Simulation summary

We ran DFT-r2SCAN on dissolved Zn in cubic TiRu (Pm-3m, no. 221) (element-rich limits at μ_i = μ_i(pure element) or where a vacancy formation energy reaches zero, other compounds neglected) (remark: this method missed its lab check; may not be converged with the cell's size; this route is in doubt) and found that its equilibrium activation energy Q for diffusion via Ti vacancies in the Ru-rich limit, measured from its lowest-energy site is 5.09 eV and its activation energy for Ti-vacancy-mediated diffusion at equilibrium under Ti-rich conditions, referenced to the most stable site is 7.97 eV.
When dissolved Sc in TiN (Fm-3m) (rich limits set by the pure elements or spontaneous vacancies, ignoring other compounds) is calculated with RPBE on r2SCAN geometries (remark: the same calculation in r2SCAN missed its lab check), the activation energy for Ti-vacancy-mediated diffusion at equilibrium under Ti-rich conditions, referenced to the most stable site is 5.34 eV and the equilibrium activation energy Q for diffusion via Ti vacancies in the N-rich limit, measured from its lowest-energy site is 3.57 eV.